crystal	space group	case	theory	remark	result
monoclinic Fe5Ir	No. 12	-	optB86b-vdW	doubtful: it includes the strain energy of another functional's geometry	formation energy 0.00 eV per atom
B2 rhodium aluminide	-	-	HSE06	without LO-TO splitting	highest zone-center phonon frequency 284 cm⁻¹
PtPd2Au	P4/mmm	on the lattice of PtPd2Cu	WC	-	density of states within about 0.2 eV of the Fermi level 1.139 states/eV per atom; mean Fermi velocity 3.596 10⁵ m/s
Sn4TeSeS6	R3m	-	optPBE-vdW	doubtful: the gap is so narrow that the bands may be inverted	mean electron effective mass 0.41 electron masses
HfZrSi2O8	I-4	+2.4% biaxial strain in the (001) plane, other dimensions held	PET-OMat-S (machine-learned potential)	-	energy relative to the unstrained cell 20.72 meV/atom; mean in-plane stress, positive in tension 13.12 GPa
orthorhombic Sr2Ru2NiIrAs4	No. 21	-	vdW-DF3-opt2	-	computed band gap 0.00 eV
orthorhombic SrLaPd6Au4	No. 71	-	HSE06	doubtful: the average over energy may be far from the value at the Fermi level itself, and can even change the other way	density of states within about 0.4 eV of the Fermi level 0.277 states/eV per atom
triclinic AlInTeS5	No. 1	-	PET-MAD-S 1.6 (machine-learned potential)	-	Poisson's ratio (Hill average) 0.214; longitudinal speed of sound in a polycrystal 2.880 km/s; transverse speed of sound in a polycrystal 1.737 km/s; elastic Debye temperature 189.5 K
trigonal NbPt2S3Se3	No. 156	-	r2SCAN+rVV10	-	volume 20.6 Å³ per atom
tetragonal In3BP4	No. 115	-	GFN1-xTB (tight binding)	-	volume 22.7 Å³ per atom
rhombohedral MgIn2SiO6	No. 148	-	SCAN+rVV10	-	volume 10.1 Å³ per atom
monoclinic BaW2O6	No. 12	-	r²SCAN	-	volume 15.1 Å³ per atom
rhombohedral In6NP4As	No. 146	-	GFN1-xTB (tight binding)	-	bulk modulus 60 GPa
rhombohedral ScIn2GaN4	No. 160	-	DD-RSH-CAM	-	computed smallest direct gap 2.430 eV
orthorhombic VWMoSi6	No. 42	-	vdW-DF-cx	doubtful: it includes the strain energy of another functional's geometry	formation energy -0.46 eV per atom
Hf2Ru	P4/mmm	-	MACE-MPA-0 (machine-learned potential)	-	volume 18.6 Å³ per atom